baddeleyite (ZrO2), silicon-on-zirconium substitution next to the oxygen self-interstitial, charge +1, spin 1/2, about C1 symmetry, nucleus: O with 4 Zr at 2.13 to 2.27 Å, 3.62 Å from the atom with the most spin | PBEsol on HSE06 geometries | ¹⁷O isotropic hyperfine coupling constant: -4.03 MHz | anisotropic ¹⁷O hyperfine coupling constant b (A∥ = a + 2b): -4.20 MHz | eQV_zz/h at the ¹⁷O nucleus: -0.80 MHz | spin density integrated over the atom's Voronoi cell: 0.025 electrons
monoclinic HfO2 (space group P2_1/c, no. 14), niobium-on-hafnium substitution next to a silicon-on-hafnium substitution, charge -1, spin 1, about C1 symmetry, nucleus: O with 2 Hf at 2.01 to 2.07 Å and 1 Nb at 2.15 Å, 2.15 Å from the atom with the most spin | DD-PBE0 on HSE06 geometries | ¹⁷O isotropic hyperfine coupling constant: 2.16 MHz | anisotropic ¹⁷O hyperfine coupling constant b (A∥ = a + 2b): -1.90 MHz | eQV_zz/h at the ¹⁷O nucleus: -1.61 MHz | spin density integrated over the atom's Voronoi cell: 0.071 electrons